ordered Zr0.5Ti0.5N [Pmmn, orthorhombic], neutral titanium monovacancy, 32-atom host supercell, chemical potentials taken from the elemental phases by r²SCAN+rVV10 (remark: doubtful: it includes the strain energy of another functional's geometry) => formation energy 3.30 eV
GeSiO4 [Cmmm], neutral Ge vacancy, 24-atom cell, from the pure elements by DFT-PBE (remark: doubtful) => formation energy 10.33 eV
hcp Cu [P63/mmc, hexagonal], neutral monovacancy, in-plane strain: +2% biaxial, plane: (0001), cell size: 36 atoms, μi = μi(pure element) by GFN1-xTB (tight binding) (remark: doubtful: it relaxed to a cell whose proportions differ from the given one's by over 8%) => formation energy 0.06 eV; vs lab value: Cu (Fm-3m): vacancy formation energy 1.28 eV (monovacancy)
defect chalcopyrite ZnGa2Te4, neutral gallium on the zinc site, 35-atom host supercell, chemical potentials taken from the elemental phases by vdW-DF-cx (remark: doubtful: it includes the strain energy of another functional's geometry) => formation energy 0.45 eV
Cl6 Cs1 K1 Te1 [F-43m, cubic], neutral cesium monovacancy, 36-atom host supercell, chemical potentials taken from the elemental phases by MACE-MPA-0 (machine-learned potential) => formation energy 3.95 eV
Na2 O1 Sb2 Ti2 [I4/mmm, tetragonal], neutral native antimony interstitial, 35-atom host supercell, chemical potentials taken from the elemental phases by PET-OMAD-S (machine-learned potential) => formation energy 2.81 eV
2H-SiC [P63mc], neutral C-on-Si antisite, 36-atom cell, C-rich by DFT-PBE => formation energy 3.02 eV
Al2 Au1 [I4/mcm, tetragonal], neutral aluminum monovacancy, gold-rich, 24 atoms/cell by DFT-r2SCAN (remark: doubtful: it includes the strain energy of another functional's geometry) => formation energy 0.47 eV
CuAu-ordered Ga0.5Al0.5N [P-4m2, tetragonal], neutral nitrogen monovacancy, 32-atom host supercell, chemical potentials taken from the elemental phases by PET-OMat-S+D3(BJ) (machine-learned potential) => formation energy 3.72 eV
HgZnS2 [P3m1], neutral Hg vacancy (site 3 of 3), 36-atom cell, from the pure elements by PET-OMat-S (machine-learned potential) => formation energy 2.08 eV
S4 Sn1 Sr2 [Ama2, orthorhombic], neutral strontium monovacancy (8-fold site), 28-atom host supercell, chemical potentials taken from the elemental phases by PET-OMat-S (machine-learned potential) => formation energy 6.90 eV
ordered Ga0.2Al0.8As [Imm2, orthorhombic], neutral arsenic on the aluminum site (site 2 of 2), 30-atom host supercell, chemical potentials taken from the elemental phases by MACE-MPA-0 (machine-learned potential) => formation energy 1.83 eV
Zr2N2S [P63/mmc], neutral S vacancy, 40-atom cell, from the pure elements by DFT-PBE (remark: doubtful: it includes the strain energy of another functional's geometry) => formation energy 3.63 eV
Cu1 Ge1 In1 Se4 [I-4, tetragonal], neutral copper on the indium site, 35-atom host supercell, chemical potentials taken from the elemental phases by PET-OMat-S+D3(BJ) (machine-learned potential) => formation energy 1.60 eV
AlB2-type HfB2 [P6/mmm, hexagonal], neutral oxygen at an interstitial site, boron-rich, 24 atoms/cell by SevenNet-l3i5 (machine-learned potential) => formation energy 0.88 eV
Sr2TiMnO6 [I4/m], neutral O vacancy (site 1 of 2), 40-atom cell, from the pure elements by DFT (LDA) => formation energy 4.05 eV
Cd1 Se1 Te1 Zn1 [R3m, rhombohedral], neutral zinc on the tellurium site, 28-atom host supercell, chemical potentials taken from the elemental phases by DFT (LDA) (remark: doubtful: it includes the strain energy of another functional's geometry) => formation energy 4.48 eV
S1 Se5 Ti2 Zr1 [P3m1, trigonal], neutral native selenium interstitial, 36-atom host supercell, chemical potentials taken from the elemental phases by PET-OMat-S (machine-learned potential) (remark: doubtful: it includes the strain energy of another functional's geometry) => formation energy 2.40 eV
Mo3 N4 Ta1 [P-3m1, trigonal], neutral tantalum monovacancy, 32-atom host supercell, chemical potentials taken from the elemental phases by DFT-PBE => formation energy 0.62 eV
Mo3 S7 Se1 W1 [P3m1, trigonal], neutral sulfur on the tungsten site, 48-atom host supercell, chemical potentials taken from the elemental phases by optB88-vdW (remark: doubtful: it includes the strain energy of another functional's geometry) => formation energy 5.91 eV
B1 In1 P2 [R3m, rhombohedral], neutral boron on the phosphorus site (3-fold site), 28-atom host supercell, chemical potentials taken from the elemental phases by PET-OMAD-S (machine-learned potential) => formation energy 2.07 eV
Mg2AgZn [Fm-3m], neutral Zn-on-Mg antisite, 32-atom cell, from the pure elements by PBE+D3(BJ) (remark: doubtful: it includes the strain energy of another functional's geometry) => formation energy 0.55 eV
Hf1 Nb2 Si4 Ti1 [R3m, rhombohedral], neutral niobium monovacancy (site 1 of 2), 32-atom host supercell, chemical potentials taken from the elemental phases by DFT-PBEsol => formation energy 1.89 eV
MoSeS [P-3m1], neutral S-on-Mo antisite (next to 6 Se), 36-atom cell, from the pure elements by DFT (LDA) (remark: doubtful: it includes the strain energy of another functional's geometry) => formation energy 5.35 eV
S2 Se3 Te1 Zn6 [Pm, monoclinic], neutral zinc monovacancy (site 1 of 6), 24-atom host supercell, chemical potentials taken from the elemental phases by DFT-r2SCAN (remark: doubtful) => formation energy 2.98 eV
C1 Si7 [Amm2, orthorhombic], neutral carbon monovacancy, silicon-rich, 32 atoms/cell by DFT-PBE (remark: doubtful: it includes the strain energy of another functional's geometry) => formation energy 2.92 eV
ordered Si0.0625Ge0.9375 [P3m1, trigonal], neutral silicon on the germanium site (site 4 of 15), germanium-rich, 48 atoms/cell by AM05 (remark: doubtful: it includes the strain energy of another functional's geometry) => formation energy -0.18 eV
kyanite (Al2SiO5), neutral oxygen monovacancy (site 5 of 10), 32-atom host supercell, chemical potentials taken from the elemental phases by LAK (remark: doubtful: it includes the strain energy of another functional's geometry) => formation energy 7.42 eV
pyrite-type PdSe2, neutral selenium on the palladium site, palladium-rich, 24 atoms/cell by DFT-PBE => formation energy 2.36 eV
NbAlN2 [P-3m1], neutral Nb vacancy, under +2.4% of biaxial strain in the (0001) plane (on the ordered crystal's own axes), 36-atom cell, from the pure elements by DFT-PBE => formation energy 1.49 eV
ordered Sc0.5Al0.5N [C2/m, monoclinic], neutral nitrogen monovacancy, biaxially strained by +1% in the (11-20) plane ({110} in cubic notation), cell of 36 atoms, elemental reference states by DFT-PBE => formation energy 3.58 eV
In2 N5 Sc2 Y1 [C2/m, monoclinic], neutral nitrogen monovacancy (next to 3 In, 1 Sc and 2 Y), 30-atom host supercell, chemical potentials taken from the elemental phases by DFT-PBEsol => formation energy 2.64 eV